compound	space group	case	method	result
cubic La4NiAg(211)	F-43m, No. 216	nonmagnetic calculation	r2SCAN meta-GGA	surface formation energy 0.9 J m⁻²
triclinic Sr16AuZr7O32	P-1, No. 2	-	r2SCAN0	crystal density 5.40 g/cm3
rhombohedral Bi3Ga5O12	R3c, No. 161	-	r2SCAN+rVV10	G-modulus 65 GPa; modulus of elasticity in tension 171 GPa
monoclinic TaNbO5	Cc, No. 9	-	r2SCAN+rVV10	electron polaron level depth (E_CBM − ε_pol) 0.76 eV; self-trapping energy EST for electrons 0.27 eV
Tl2MoO4	Fd-3m	-	r2SCAN meta-GGA	magnetic moment per atom 0.0 μ_B/atom
chalcopyrite AgAlSe2	I-42d	Be on Al's site	derived from HSE06, and from the study of a defect (r2SCAN, against HSE06's band edges, with one trapped carrier's self-interaction removed)	ΔE between dopant acceptor level EA and nearest band edge 0.40 eV
tetragonal Cs2Na	P42/mnm, No. 136	-	r2SCAN meta-GGA	magnetic moment per atom 0.0 μ_B/atom
monoclinic Sc7Hf12ZrMo4N24	C2, No. 5	-	r2SCAN meta-GGA	magnetic moment per atom 0.0 μ_B/atom
MgScHf2N4	I-4m2	-	r2SCAN meta-GGA	magnetic moment per atom 0.0 μ_B/atom
cubic Fe3Co4Al(211)	Im-3m, No. 229	-	r2SCAN meta-GGA	WF 4.4 eV
tetragonal Rb2UO4	I4/mmm, No. 139	-	r2SCAN+U	crystal density 5.92 g/cm3; energy relative to competing phases -90 meV/atom
orthorhombic AlSiCN	Pmc21, No. 26	-	r2SCAN meta-GGA	crystal density 3.24 g/cm3; energy relative to competing phases 20 meV/atom; crystal binding energy relative to isolated atoms 6.11 eV per atom
triclinic NiTi7V7O24(PO4)	P1, No. 1	-	r2SCAN+U	calculated energy gap 1.2 eV
trigonal Bi2MgCdZnBr12	P312, No. 149	-	HSE06 hybrid DFT	calculated smallest direct band-gap energy Eg,dir 3.86 eV
hexagonal LaNiO3	P63/mmc, No. 194	-	r2SCAN meta-GGA	maximum magnetic moment on an individual atom 0.90 μB; saturation magnetic polarisation Js 0.00 T; absolute spin polarisation at the Fermi level 0.00 %; energy gain of the FM state over the most stable alternative spin configuration -5 meV per magnetic atom
Ti3CN	P3112	-	r2SCAN meta-GGA	mean atomic volume 12 A^3/atom